Computed values

When the (010) surface of Pd7Fe2 in No. 69 (film thickness 11.3 Å) is calculated with r²SCAN, the magnetization M is 1.0 μB/atom.

We ran SOGGA11 on ScNi6Ge4 in P-6m2 and found that its density of electronic states g(E) within roughly 0.4 eV on either side of the Fermi level is 0.518 states/eV per atom.

We ran GGA-PBEsol on the (110) surface of AgKC2 in No. 123 (film thickness 6.0 Å) and found that its EA is 2.5 eV.

When a neutral boron self-interstitial (B_i) in RhW3B3 in No. 63 (42-atom supercell) is calculated with r2SCAN-L, the density of electronic states g(E) within roughly 0.4 eV on either side of the Fermi level is 0.390 states/eV per atom.

When P substituting for O (site 4 of 4) in Na2MgH4S2O8 in P-1 (1 in 16) is calculated with r2SCAN+D3(BJ), the lattice parameter along the a axis is 5.166 angstrom, the b-axis length is 5.824 angstrom, the c-axis length is 7.790 angstrom, the average distance from the impurity site to the 3 nearest atoms is 2.084 angstrom and the per-atom volume change ΔV/V_0 is 8.278 %.

When CoAl4NiPt4 in No. 38 is calculated with r²SCAN, the average distance d_avg from Co to the 14 nearest atoms is 2.817 angstrom.

When the (010) surface of Mg2ZnTe3 in Cc (20.1 Å film) is calculated with LDA, the ionization energy is 5.8 eV.

When a copper-on-manganese substitution (Cu_Mn) in MnSc2Ge2 in No. 127 (site fraction 1/6) is calculated with GGA-PBEsol (remark: not the ground state), the ΔE_sub is -0.2 eV.

We ran HSE on a zinc-on-palladium substitution (Zn_Pd) (site 2 of 3) in Pd4Zr3 in No. 148 (site fraction 1/16) and found that its density of electronic states g(E) within roughly 0.4 eV on either side of the Fermi level is 0.519 states/eV per atom.

We ran HSE on the (001) surface of Zn3NiPt in No. 15 (film thickness 8.6 Å) and found that its work function is 4.7 eV.

We ran SevenNet-l3i5 (machine-learned potential) on Ir4PdNiSi4 in No. 12 and found that its cell volume per atom is 14 Å³/atom.

When Ta2NbCN2 in P3m1 is calculated with r²SCAN, the cell volume per atom is 11 Å³/atom.